Computed values

Ti in P6₃/mmc, Li interstitial migration by DFT (r2SCAN) => magnetic moment of Li (in the lowest state) 0 μB, relaxation volume (in the lowest state) 12.9 Å³, shortest Li-Ti distance (in the lowest state) 2.16 Å